Computed values

At the GFN1-xTB (tight binding) level, CGeSi14 in No. 111 shows a lowest optical phonon frequency at Γ (imaginary shown as negative) of 93.75 cm^-1.